| Crystal | Symmetry | System | Theory | Remark | Result |
|---|---|---|---|---|---|
| tetragonal (P42/nmc) ZrO2 with Al on 3.12% of the cation sites, Sc on 3.12% of the cation sites and compensating vacancies on 1.56% of the O sites | - | stress-free, one quasi-random Zr30AlScO63 cell | HSE06 hybrid DFT | the same calculation in r2SCAN+rVV10 missed its lab check | mean static k value at fixed strain 52.7; lowest principal static κ at fixed strain 19.8; intermediate principal clamped static permittivity ε^S 58.4; largest principal static ε_r at constant strain 79.8 |
| gaseous hydrogen peroxide (H2O2) | - | O atom (bonded to H and O; one of 2 alike), gas phase, single molecule | PBEsol ΔSCF on r2SCAN+rVV10 geometries | - | O 1s XPS binding energy on the vacuum scale with single-line experimental calibration 540.97 eV; O 1s binding energy shift relative to O bonded to 2 H in gas-phase H2O 1.07 eV |
| clean TiN(100) vs. a-SiO2 with 4.1 OH/nm² | - | initial uptake of tricarbonyl(trimethylenemethane)ruthenium after the inhibitor thiophene (100 Pa; a full layer wherever it stays), precursor pressure at the surface 10 Pa | transition-state theory on r2SCAN+rVV10 (no better than guessing on published processes) | this method missed its lab check on sticking probabilities; first steps on ideal surfaces, not a film's selectivity; one patch of a glass that a learned potential made; the limits are for a further step that takes 1 s or no time; the reference surface relaxed to a lower form; the slab has a lower form; this approach missed its lab check on selectivity | log₁₀ of uptake rate on TiN(100) over SiO2 (lower limit, 250 °C) 3.7; log₁₀ of uptake rate on TiN(100) over SiO2 (lower limit, 350 °C) -8.2; upper bound on log10(r_TiN(100)/r_SiO2) at 250 °C 8.7; upper bound on log10(r_TiN(100)/r_SiO2) at 350 °C -4.9 |
| gas-phase ion-pair formation e⁻ + ZnCl(hmds) → Zn(hmds)⁺ + Cl⁻ + e⁻ | - | hmds: bis(trimethylsilyl)amido | B2GP-PLYP-D3(BJ)//ωB97X-D3(BJ) | not checked against measurements | E_th (thermochemical, 0 K) 8.40 eV |
| ZnGaInO4 | P2/m | Al–vacancy complex (AlZn–VO), with an ordered cation distribution, O site with local environment 2 Ga + 2 Zn, mean neighbour distance 2.03 Å, net spin moment 1 μB when the charge is +2 and 0 μB when it is +1, in a metastable geometry when it is +2 | r2SCAN meta-GGA | one charge is never the lowest (negative U); the pair isn't bound at some charges; from an extrapolated curve; such barriers missed their lab check, and real ones can be far lower | height of the crossing point above the initial-state minimum in the configuration coordinate diagram, electron capture at q = +2 0.00 eV |
| Pt3Ge | I4/mcm | r2SCAN-relaxed structure | HSE06 + Boltzmann transport with a constant mean free path | the same calculation in r2SCAN missed its lab check; the lattice has imaginary phonons at 295 K in one or more functionals | 295 K Hall concentration (unsigned, from the mean Hall coefficient) 0.705 ×10²² cm⁻³; Hall mobility at 295 K divided by the mean free path in nm 1.19 cm²/(V s) |
| amorphous Ga2O3 | - | H atom (neighbours Ga at 1.55 Å (which has 3 O), Ga at 1.93 Å (4 O); nearest O at 2.42 and 2.47 Å) at an O vacancy holding one H (charge -1; as H on metal; the missing O was bonded to 3 Ga; nearest metals Ga at 1.3 Å, Ga at 1.6 Å, Ga at 2.6 Å, Ga at 3.5 Å and Ga at 3.5 Å) | LAK on r2SCAN geometries | such values missed their lab check, which had only other elements; a learned potential made the glass; metals trap two of the electrons, and in HSE06 such forms are almost never as stable as charge +1 | NQCC C_Q for ²H 0.105 MHz; asymmetry parameter of the nuclear quadrupole interaction 0.03 |
| perovskite modification of CaGeO3 | - | SG Pnma, stress = 0 | r2SCAN+rVV10 | not checked against measurements | effective coordination number of Ge 6; maximum Ge displacement from the ideal position 0.00 angstrom; maximum O displacement from the ideal position 0.38 angstrom |